Cs4CdNi3F12 in R-3m by r2SCAN+U → slope of Eg versus pressure 39.2 meV/GPa, calculated band gap volume deformation potential -2.11 eV, calculated volume deformation potential of the minimum direct band gap -2.27 eV, slope of ln(magnetic moment) vs. ln(volume) -0.01, inverse volume compressibility 53.8 GPa
C7H7Cl5Ru in P-1 by HSE06 → calculated direct band gap 3.57 eV, calculated band gap including spin-orbit coupling 3.56 eV
Cs2SrP2O7 in C2/c by r2SCAN → m*_DOS (electrons) 0.47 m_0, CB effective density of states at 300 K 8e+18 cm⁻³, energy distance from the lowest conduction band to the next 0.89 eV, mh 10 m_0, hole density-of-states effective mass 7.9 m_0, effective density of states at the valence band edge at 300 K 5.6e+20 cm⁻³
LaMn2GeSi in I4mm by r2SCAN → elastic stiffness C11 170 GPa, elastic stiffness C12 35.8 GPa, elastic stiffness C13 48.7 GPa, elastic stiffness C33 138 GPa, elastic stiffness C44 70.2 GPa, elastic stiffness C66 59.9 GPa